Formula; System; Theory; Remark; Result
Q³ α-cristobalite SiO2(101) surface (4.9 SiOH nm⁻²); "band of the bend of CH bonded to two C and Hf (mixed with the C-C stretch of CH bonded to two C and Hf; the highest in wavenumber of 7 such; 2 modes per cell) at the reacting site after the step O-H* + Hf(MeCp)2Me(OMe) → O-Hf(MeCp)Me(OMe)* + MeCpH, 1.6 nm² cell"; r²SCAN+rVV10; "such values missed their lab check in r2SCAN+rVV10; the product may have lower forms"; intensity-weighted band center in the harmonic approximation 1426 cm-1
adsorbate-free Si(001)-(2x1); band of the symmetric Si-Cl stretch of Cl bonded to Si (one mode per cell) at the reacting site after the step SiH2Cl2(g) → SiHCl2* + H* (at the two atoms of one dimer (bare Si and bare C)), 2.4 nm² cell; rev-vdW-DF2; the product may have lower forms; harmonic wavenumber 482 cm-1